We ran rev-vdW-DF2 on CH<sub>3</sub>NCH adsorbed on the Mo(110) surface and found that its shortest adsorbate-to-substrate C–Mo bond distance is 2.15 Å, its shortest adsorbate-to-substrate N–Mo bond distance is 2.17 Å, its C–H bond distance in the adsorbate is 1.10 Å and its largest C-N bond length inside the adsorbate is 1.48 Å. When GaN (wurtzite), Zn content 16.7% and Ti content 16.7% of cation sites (stress-free, one quasi-random Ga32Zn8Ti8N48 cell) is calculated with r2SCAN+rVV10, the average Born effective charge of N perpendicular to the c axis is -2.75 e and the mean Z*<sub>33</sub> of N (3 ∥ c) is -2.91 e. We ran HISS on a near-interface Ga dangling bond backed by three N, SiO<sub>2</sub> on GaN(1-100) (0.7 Å into the GaN from interface 2, total charge 0, reaction: Ga• + H2 → Ga-H + H) (remark: one path at one site in one model; a doubtful saddle; no saddle lies above both ends; not checked against measurements) and found that its forward activation energy is 1.08 eV and its reverse barrier is 0.00 eV. When an O atom (neighbours Zn at 1.87 Å (which has 3 O), Zn at 1.97 Å (4 O), In at 2.14 Å (6 O); 3.0 Å from the defect) at an O vacancy (charge +1; the missing O was bonded to 1 In, 1 Ga and 2 Zn; nearest metals Ga at 2.0 Å, Zn at 2.1 Å, Zn at 2.3 Å, In at 2.6 Å and Ga at 3.3 Å) in amorphous In-Ga-Zn oxide (In:Ga:Zn = 3:1:2) is calculated with DFT-r2SCAN (remark: not checked against measurements; a learned potential made the glass; this form is never the stable one in HSE06), the Fermi contact coupling A<sub>iso</sub> of ¹⁷O is -13.0 MHz, the ¹⁷O HFC tensor principal value of least magnitude is -7.5 MHz, the intermediate-magnitude ¹⁷O A-tensor principal component is -7.7 MHz and the principal ¹⁷O HFCC (largest in magnitude) is -23.8 MHz.